Computed values

cubic NbFeIrAl in F-43m; r²SCAN; DOS at E_F 0.30 per eV per atom
tetragonal La4YS5 in I4/m; r²SCAN; DOS at E_F 0.56 per eV per atom
tetragonal Ba2Ag4ZnIn3 in P-4m2; r²SCAN; DOS at E_F 0.69 per eV per atom
tetragonal SrCoPdGe2 in I-4m2; r²SCAN; DOS at E_F 0.36 per eV per atom